Simulation summary

Calculations on MoO3(100) on a PtAs2(100) substrate with r2SCAN+rVV10 yield a work of separation of 0.601 J/m², a closest atomic contact across the interface of 1.75 Å and a potential step due to the interface dipole of 1.96 eV.
With r2SCAN+rVV10 with HSE06 band edges, we obtain for TiW(110) [bcc (110)] on top of Cu2HgGeS4(110) (remark: this method failed a lab check: a barrier's change between two metals on one substrate) an n-type Schottky barrier of 0.266 eV and a p-type Schottky barrier of 0.817 eV.